DFT results

Ca2Au3ZnSi4 (P-4m2) by r²SCAN → color coordinate L* 73, a* 2, b* (CIELAB color) -3, chroma (C*ab) 4
NiAu5Ga4 (C2/m) by r²SCAN → color coordinate L* 83, a* 2, b* (CIELAB color) 3, chroma (C*ab) 4